Calculated properties

With LAK + a wind-force scattering model, we obtain for the jump of one solute Re atom into a neighboring Ru vacancy in Ru (P63/mmc) (2.7 Å jump with fractional vector 1, 1, 0) (remark: the same calculation in r2SCAN missed its lab check; its sign is often wrong in transition metals) an electron-wind coefficient K = Z*$_{wind}$ ρ for current along the jump (negative for a push along the electron flow) of 194 μΩ cm.